Within r2SCAN+SOC, Zn₄O₃S (space group I-42m) is found to have a valence spin splitting of 0.00 meV and a conduction spin splitting of 0.00 meV.

Na4Ba2SrAs4 (space group Immm) was studied in r2SCAN+SOC, where its valence spin splitting equals 0.00 meV, its valence spin splitting coefficient α equals 0.00 eV Å, its conduction spin splitting equals 0.00 meV and its conduction spin splitting coefficient α equals 0.00 eV Å.

SrPdP₆ (space group C2/m) was studied in r2SCAN+SOC, where its valence spin splitting equals 0.00 meV, its valence spin splitting coefficient α equals 0.00 eV Å, its conduction spin splitting equals 0.00 meV and its conduction spin splitting coefficient α equals 0.00 eV Å.

Within r2SCAN+SOC, SiO2 (space group Cmc21) is found to have a valence spin splitting of 1 meV and a conduction spin splitting of 0.00 meV.

Within r2SCAN+SOC, Sr₂Ga₂O₅ (space group Pbca) is found to have a valence spin splitting of 0.00 meV, a valence spin splitting coefficient α of 0.00 eV Å, a conduction spin splitting of 0.00 meV and a conduction spin splitting coefficient α of 0.00 eV Å.

Bi₂CuSbSe₅ (space group Cmc2₁) was studied in r2SCAN+SOC, where its valence spin splitting equals 14 meV, its valence spin splitting coefficient α equals 0.27 eV Å, its conduction spin splitting equals 310 meV and its conduction spin splitting coefficient α equals 1.2 eV Å.

Within r2SCAN+SOC, C₁₆H₂₀N₂O (space group C2) is found to have a valence spin splitting of 0.00 meV and a conduction spin splitting of 0.00 meV.

Sr₂ZrTiO₆ (space group P4mm) was studied in r2SCAN+SOC, where its valence spin splitting equals 0.00 meV and its conduction spin splitting equals 0.00 meV.